| crystal | space group | method | remark | ΔH_mix relative to In₄NPAs₂ (Pmm2) and Al₄NPAs₂ (Pmm2) [meV atom⁻¹] |
|---|---|---|---|---|
| AlAs₂In₃NP | Pmm2, no. 25 | revTPSS | doubtful: it includes the strain energy of another functional's geometry | 28.18 |